At the r²SCAN level, YAl26B54 (space group P6/mmm, hexagonal) shows an E_form of -0.05 eV atom⁻¹.
At the optB86b-vdW level, ordered Sn0.5Ge0.5Te (space group Pmn21, orthorhombic) shows a theoretical band gap of 0.00 eV.
According to r²SCAN, the Th2Ir2In(010) surface (space group Cmmm, orthorhombic) (remark: on the Th side of (010), nearest to Ir and Th) has a r2SCAN dissociative adsorption energy of CH4 (adjacent fragments) of 0.06 eV.
At the HSEsol level, Mg15ZnGe16Sb31P (space group P1) shows a net magnetization of 0.00 μB per atom.